Calculated properties

formula & system & functional & remark & result \\
\hline
isolated neutral K–Hg atom pair & minimum-energy electronic state among those found & scalar-relativistic r2SCAN & - & ε_HOMO(R = 0.3 Å) -4.67 eV; ε_HOMO(R = 0.35 Å) -3.21 eV; ε_HOMO(R = 0.4 Å) -3.96 eV; ε_HOMO(R = 0.45 Å) -1.88 eV; ε_HOMO(R = 0.5 Å) -2.26 eV; ε_HOMO(R = 0.6 Å) -3.61 eV \\
amorphous In-Ga-Zn-O (In:Ga:Zn = 1:3:6) & Ga atom (bonded to 4 O; 3.19 Å from the defect) at an O vacancy holding one H (charge -1; as H on metal; the missing O was bonded to 1 In, 2 Ga and 1 Zn; nearest metals Ga at 1.7 Å, Ga at 1.7 Å, Zn at 1.9 Å, In at 2.6 Å and Ga at 3.2 Å) & LAK on r2SCAN geometries & such values missed their lab check; a learned potential made the glass; metals trap two of the electrons, and in HSE06 such forms are almost never as stable as charge +1 & ⁷¹Ga QCC (C_Q) 9.5 MHz \\
isolated neutral K–Re atom pair & lowest electronic state found, unrestricted calculation & scalar-relativistic Hartree-Fock & unlike r2SCAN's & excess of α over β electrons at an interatomic distance of 2.8 Å 6 \\
the reaction CHNH2* → NH2* + CH* on Al-terminated RuAl(100) & - & rev-vdW-DF2 & not checked against measurements & reaction energy with each species adsorbed separately -0.75 eV \\